Simulation summary

When CrSbSe3 (space group Pnma) is calculated with r2SCAN+rVV10, the density is 5.81 g/cm³, the energy above competing phases is -24 meV/atom and the cohesive energy is 3.52 eV/atom.